Simulation summary

[PBEsol] AuAsTe (space group C2/m), (001) surface, 11.8 Å film: computed band gap = 0.00 eV
[r²SCAN+D3(BJ)-ATM] V₂AlC (vanadium aluminum carbide) (space group R3m, no. 160), (112̄0) surface plane, 8.6 Å thick film: computed band gap = 0.00 eV [experimental value: bulk V2AlC (MAX phase): band gap 0 eV (metallic, no gap)]
[PBEsol] AlCu₂Se₄Tl (space group I4̄, no. 82), tin-for-aluminum substitution (SnAl), 1-in-4 replacement: substitution energy = 1.56 eV
[HSE06] calcium titanate-type magnesium aluminate, tellurium-for-aluminum substitution (TeAl), 1-in-12 replacement (remark: doubtful: differences from other cells or methods may come from unequal k-meshes, smearings or other settings): largest spin moment on one atom = 0.179 μB
[r2SCAN] YAg2Si2 (space group I4/mmm), Sr substituting for Y, 1 in 5: substitution energy = 0.61 eV
[PBEsol] Co₂MgO₃ (space group Immm, no. 71) (remark: not the ground state; doubtful): spin polarisation near the Fermi level = -75.40 %
[PBEsol] Hf4Mn (space group I4/m), neutral Hf vacancy, 25-atom cell, Hf-rich: formation energy = 2.51 eV
[rev-vdW-DF2] HfS₂Te₂V (space group P2/m, no. 10), freestanding sheet, 2-layer: computed band gap = 0.00 eV
[vdW-DF3-opt1] Pd₁₂Sc₃Zr (space group P4/mmm, no. 123), neutral vacancy on the palladium sublattice (VPd) (site 4 of 5), relative to the pure elements, supercell of 32 atoms (remark: doubtful: it includes the strain energy of another functional's geometry): formation energy = 1.90 eV
[HSE06] HfMg₂O₄ (space group I4₁/amd, no. 141), neutral magnesium-on-hafnium antisite (MgHf), 28 atoms per supercell: computed widest gap near the Fermi level = 4.165 eV, computed gap between filled and empty levels = 1.035 eV, net spin moment of the cell = 2 μB, largest spin moment on one atom = 0.397 μB
[BLYP] AlSe₂Y₃(001) surface (space group Immm, no. 71), 12.7 Å thick film: work function = 2.64 eV
[PBEsol] Ca2AgAuAs2 (space group P-6m2): volume = 21.7 Å³/atom